First-principles data

1. amorphous Se55S40Ge5: r²SCAN with HSE06's shift (remark: a learned potential made the glass) refractive index at 1550 nm 2.362